Computed values

MnFeO3H (space group Cmc2_1) / r2SCAN+U+rVV10 / computed energy band gap: 1.35 eV
VNa7O6 (space group Pna2_1) / r2SCAN / magnetic moment: 0.00 μB/atom
In3Te4Br (space group Cm) / HSE06 / computed Eg^dir: 1.27 eV
BiLa2S5 (space group P2_1/c) / r2SCAN+rVV10 / formation energy per atom: -1.68 eV/atom
Mo3Ta3C (space group Cm) / r2SCAN / theoretical density: 13.27 g/cm3 / energy above the convex hull of competing phases: 63 meV per atom / crystal binding energy relative to isolated atoms: 7.23 eV/atom / density of states at the Fermi level: 0.46 per eV per atom
GaZn4AgCu4 (space group P4/m) / a learned potential, quasi-harmonic to first order, on a structure that the potential relaxed and DFT didn't / αL (directional avg., 300 K, ML potential): 20.7 ppm/°C / mean Grüneisen constant at room temperature using a machine-learned force field: 2.41 / (∂P/∂T)_V at room temperature from a machine-learned interatomic potential: 7.15 MPa/K / MLIP-predicted coefficient of thermal expansion αa at room temperature: 14.0 ppm/°C / b-axis CTE at room temperature (ML potential): 14.0 ppm/°C / MLIP-predicted c-axis CTE at room temperature: 34.0 ppm/°C
Pt2ScInTe5 (space group Pm), no spin / r2SCAN+rVV10 / theoretical density: 8.13 g/cm3 / crystal binding energy relative to isolated atoms: 4.10 eV/atom / density of states at the Fermi level: 0.361 per eV per atom
PtCd4 (space group R-3m), no spin / r2SCAN / theoretical density: 9.08 g/cm3 / crystal binding energy relative to isolated atoms: 2.09 eV/atom / density of states at the Fermi level: 0.405 per eV per atom
RuZr3B4 (space group Pmmm) / r2SCAN (remark: the magnetic order is undecided) / largest atomic magnetic moment: 0.12 Bohr magnetons / Js: 0.01 T / magnitude of the spin polarisation of the Fermi-level density of states: 16 % / energetic preference for ferromagnetism over the lowest-lying alternative ordering: 0.0 meV per magnetic atom
CuLiO2 (space group Fd-3m) / r2SCAN+U / theoretical density: 4.98 g/cm3 / energy above the convex hull of competing phases: 12 meV per atom
Zn8Cd14Ag22S9 (space group P-4m2) / r2SCAN / shear elastic modulus: 27 GPa / Young's modulus (Y): 74 GPa
RuCoVSi (space group P4/nmm), (112) facet / r2SCAN / surface formation energy: 2.28 J/m^2
MoMnO4 (space group Pnma) / HSE06 / computed Eg^dir: 3.47 eV / computed Eg (with SOC): 3.44 eV
PbFe4PoO9 (space group Pmc21) / r2SCAN / magnetic moment: 0.00 μB/atom
NaTlFeSc2S5 (space group P3m1) / r2SCAN / formation energy per atom: -1.52 eV/atom
half-Heusler FeTiSb / r2SCAN / magnetic moment: 0.33 μB/atom